Simulation summary

We ran rev-vdW-DF2 on r²SCAN+rVV10 geometries on one Xe atom in a-SiO2 (normal density, bond-switching model) (at one cell's bottleneck, in a ring of 10 Si and 10 O atoms, centred 2.56 Å from the nearest atom of the undisturbed glass, closest contact Xe to O 2.92 Å) (remark: not checked against measurements; the glass is a bond-switching model) and found that its permeation energy barrier ΔE_perm (top of the easiest pathway through the glass, with the free gas as zero) is 1.35 eV and its diffusion barrier (highest point on the lowest-barrier path through the glass, relative to the lowest-energy site) is 1.56 eV.